{"compound": "InGa14Al", "space_group": "Amm2", "method": "r2SCAN", "ΔEf [eV atom⁻¹]": 0.14}
{"compound": "tetragonal SrRhPdSn₂", "space_group": "P4/nmm", "method": "r2SCAN", "ΔEf [eV atom⁻¹]": -0.71}
{"compound": "orthorhombic Ba₂AlGe₂", "space_group": "Ibam", "method": "r2SCAN", "ΔEf [eV atom⁻¹]": -0.59}
{"compound": "rhombohedral MgGa₁₂Al₆", "space_group": "R-3m", "method": "r2SCAN", "ΔEf [eV atom⁻¹]": 0.07}
{"compound": "tetragonal Ti₂MnCo", "space_group": "P4/mmm", "method": "r2SCAN", "ΔEf [eV atom⁻¹]": -0.27}
{"compound": "tetragonal ScMnPd₆", "space_group": "P4/mmm", "method": "r2SCAN", "ΔEf [eV atom⁻¹]": -0.61}
{"compound": "monoclinic K₂Hg₃Ta₂S₈", "space_group": "C2", "method": "r2SCAN+rVV10", "ΔEf [eV atom⁻¹]": -0.88}
{"compound": "tetragonal Hf₅Al₁₁", "space_group": "P4mm", "method": "r2SCAN", "ΔEf [eV atom⁻¹]": -0.42}
{"compound": "monoclinic Hf₂TiNiPd₃As₄", "space_group": "Pm", "method": "r2SCAN", "ΔEf [eV atom⁻¹]": -0.81}
{"compound": "tetragonal ZrPd₁₄Au", "space_group": "P4/mmm", "method": "r2SCAN", "ΔEf [eV atom⁻¹]": -0.24}
{"compound": "Rb3Rh2H9", "space_group": "P63/mmc", "method": "r2SCAN", "ΔEf [eV atom⁻¹]": -0.35}
{"compound": "CsPdH3", "space_group": "P63/mmc", "method": "r2SCAN", "ΔEf [eV atom⁻¹]": -0.24}